Relaxed structures from a DFT study of these cases:
- interstitial B in Zr (P63/mmc)
- a neutral Zr vacancy in Zr (P63/mmc)
- B trapped at a vacancy in Zr (P63/mmc)
- B migration by the interstitial mechanism in Zr (P63/mmc)

They can include metastable forms, forms that only their symmetry keeps from distorting, and reference structures, such as a clean host or a free molecule. Many lattices were held, and may come from another functional. Learned potentials proposed many of the starting structures, and made any amorphous part.

A supercell (1 B and 96 Zr atoms), relaxed in r2SCAN:
97
Lattice="12.9792 0 0 -6.4896 11.2403 0 0 0 15.4665" pbc="T T T"
Zr 3.245 1.901 1.226
Zr -4.892 10.291 1.226
Zr -1.602 10.291 1.22
Zr -0.026 1.889 1.268
Zr 6.515 1.889 1.265
Zr 9.733 1.875 1.286
Zr -1.624 4.684 1.286
Zr 1.622 4.699 1.281
Zr 4.869 4.699 1.283
Zr 8.111 4.684 1.286
Zr -3.246 7.464 1.265
Zr 0.01 7.484 1.283
Zr 3.244 7.494 1.276
Zr 6.477 7.487 1.284
Zr 1.634 10.298 1.283
Zr 4.852 10.298 1.282
B 3.244 0.001 2.579
Zr 8.126 0.943 3.876
Zr 11.345 0.942 3.875
Zr 1.602 0.951 3.938
Zr 4.891 0.95 3.93
Zr 9.735 3.746 3.882
Zr -0.01 3.756 3.875
Zr 3.247 3.777 3.893
Zr 6.503 3.755 3.873
Zr -1.622 6.542 3.876
Zr 8.11 6.542 3.874
Zr 1.624 6.557 3.871
Zr 4.869 6.557 3.87
Zr -3.246 9.34 3.93
Zr 0.025 9.351 3.889
Zr 3.245 9.366 3.872
Zr 6.463 9.353 3.893
Zr 3.244 7.494 6.434
Zr -0.029 1.891 6.468
Zr 3.245 1.891 6.468
Zr 6.511 1.889 6.466
Zr 9.731 1.875 6.459
Zr -1.624 4.685 6.46
Zr 1.615 4.683 6.451
Zr 4.871 4.686 6.451
Zr 8.111 4.685 6.458
Zr -3.247 7.468 6.467
Zr -0.005 7.491 6.451
Zr 6.491 7.492 6.451
Zr -4.883 10.298 6.467
Zr -1.613 10.298 6.464
Zr 1.621 10.309 6.451
Zr 4.862 10.311 6.451
Zr 1.621 0.94 9.031
Zr 4.87 0.937 9.029
Zr 8.116 0.937 9.031
Zr 11.355 0.937 9.032
Zr -0.001 3.75 9.031
Zr 3.247 3.749 9.03
Zr 6.493 3.748 9.03
Zr 9.736 3.746 9.032
Zr -1.622 6.554 9.031
Zr 1.625 6.558 9.019
Zr 4.867 6.558 9.022
Zr 8.112 6.554 9.03
Zr -3.245 9.365 9.029
Zr 0 9.366 9.028
Zr 3.244 9.364 9.019
Zr 6.488 9.366 9.03
Zr -0.002 1.875 11.596
Zr 3.244 1.877 11.595
Zr 6.49 1.875 11.594
Zr 9.733 1.876 11.605
Zr -1.625 4.683 11.605
Zr 1.622 4.687 11.593
Zr 4.868 4.688 11.593
Zr 8.114 4.683 11.602
Zr -3.246 7.493 11.594
Zr 0.001 7.491 11.593
Zr 3.244 7.495 11.592
Zr 6.487 7.493 11.593
Zr -4.871 10.305 11.595
Zr -1.621 10.303 11.593
Zr 1.624 10.303 11.593
Zr 4.863 10.303 11.593
Zr 1.613 0.944 14.159
Zr 4.882 0.944 14.156
Zr 8.116 0.93 14.173
Zr 11.358 0.931 14.173
Zr 6.489 3.749 14.173
Zr 9.736 3.746 14.19
Zr 0.005 3.75 14.173
Zr 3.248 3.774 14.157
Zr -1.615 6.558 14.173
Zr 1.624 6.556 14.164
Zr 4.869 6.556 14.166
Zr 8.109 6.556 14.173
Zr -3.245 9.352 14.157
Zr 0.027 9.351 14.156
Zr 3.246 9.366 14.165
Zr 6.467 9.352 14.157

A supercell (1 B and 95 Zr atoms), relaxed in r2SCAN:
96
Lattice="12.9792 0 0 -6.4896 11.2403 0 0 0 15.4665" pbc="T T T"
Zr -0.053 1.848 1.325
Zr 3.232 1.855 1.324
Zr 6.496 1.858 1.285
Zr 9.701 1.869 1.271
Zr -1.671 4.691 1.331
Zr 1.597 4.685 1.317
Zr 4.868 4.687 1.284
Zr 8.101 4.679 1.291
Zr -3.253 7.49 1.295
Zr -0.016 7.502 1.293
Zr 3.232 7.511 1.283
Zr 6.478 7.494 1.288
Zr -4.889 10.261 1.335
Zr -1.628 10.286 1.293
Zr 1.619 10.304 1.311
Zr 4.843 10.281 1.269
Zr 11.319 0.911 3.814
Zr 1.609 0.934 3.88
Zr 4.884 0.918 3.876
Zr 8.117 0.942 3.881
Zr -0.007 3.736 3.879
Zr 6.478 3.743 3.864
Zr 9.723 3.722 3.876
Zr 3.262 3.755 3.874
Zr 4.862 6.545 3.863
Zr -1.624 6.56 3.874
Zr 1.618 6.573 3.874
Zr 8.11 6.556 3.853
Zr -3.241 9.362 3.875
Zr -0.002 9.364 3.877
Zr 3.252 9.365 3.879
Zr 6.46 9.364 3.876
Zr -0.025 1.861 6.441
Zr 3.249 1.88 6.444
Zr 6.494 1.875 6.449
Zr -1.626 4.691 6.446
Zr 1.63 4.683 6.443
Zr 4.868 4.684 6.447
Zr 8.107 4.682 6.443
Zr -3.25 7.491 6.442
Zr 0 7.495 6.45
Zr 3.249 7.498 6.445
Zr 6.484 7.491 6.445
Zr -4.867 10.297 6.447
Zr 9.751 1.861 6.46
Zr -1.622 10.302 6.451
Zr 1.616 10.302 6.458
Zr 4.861 10.324 6.46
Zr 1.624 0.942 8.998
Zr 4.88 0.93 9.016
Zr 8.136 0.951 9.033
Zr 0.004 3.743 8.999
Zr 3.255 3.749 9.02
Zr 6.484 3.749 9.016
Zr 9.734 3.727 9.023
Zr 4.868 6.547 9.015
Zr -1.623 6.559 9.012
Zr 1.627 6.567 9.013
Zr 8.115 6.557 9.022
Zr -3.243 9.363 9.013
Zr 0.006 9.369 9.026
Zr 3.269 9.376 9.03
Zr 6.471 9.372 9.024
Zr 11.36 0.934 9.112
Zr 0.049 1.902 11.534
Zr 3.267 1.853 11.573
Zr 6.512 1.879 11.597
Zr -1.64 4.699 11.556
Zr 1.616 4.717 11.571
Zr 4.895 4.702 11.591
Zr 8.124 4.679 11.592
Zr -3.238 7.499 11.582
Zr -0.004 7.503 11.596
Zr 3.26 7.515 11.597
Zr 6.49 7.509 11.593
Zr -4.865 10.284 11.556
Zr -1.618 10.297 11.598
Zr 1.639 10.314 11.593
Zr 9.768 1.887 11.659
Zr 4.889 10.328 11.66
Zr 1.634 0.836 14.137
Zr 3.227 3.735 14.103
Zr -0.08 3.803 14.132
Zr 1.62 6.596 14.148
Zr 4.9 0.912 14.153
Zr 8.134 0.896 14.172
Zr 6.516 3.739 14.171
Zr 9.748 3.784 14.179
Zr -1.638 6.568 14.168
Zr 4.874 6.583 14.171
Zr 8.113 6.557 14.166
Zr -3.245 9.343 14.169
Zr 0.017 9.374 14.177
Zr 3.22 9.405 14.173
Zr 6.526 9.359 14.179
B 1.541 2.762 15.417
